In-Ga-Zn oxide (amorphous, 3:1:1 metal atomic ratio), O atom (bonded to 1 In, 1 Ga and 2 Zn; 3.22 Å from the defect) at an O vacancy (charge +2; the missing O was bonded to 2 In, 1 Ga and 1 Zn; nearest metals Zn at 2.1 Å, In at 2.4 Å, Ga at 2.5 Å, In at 2.7 Å and Zn at 3.3 Å) / r2SCAN (remark: such values missed their lab check; a learned potential made the glass; includes a lasting rearrangement of the glass) / ¹⁷O C_Q -1.13 MHz / electric field gradient asymmetry parameter 0.38
amorphous InGaZnO4, O atom (bonded to 1 Ga and 2 Zn; 2.97 Å from the defect) at interstitial H (charge +1; as a hydroxyl; nearest metals Ga at 2.4 Å, In at 2.6 Å, Ga at 2.8 Å, Ga at 2.9 Å and Zn at 3.0 Å) / HSE06 on r²SCAN geometries (remark: such values missed their lab check; a learned potential made the glass; includes a lasting rearrangement of the glass) / ¹⁷O C_Q 5.22 MHz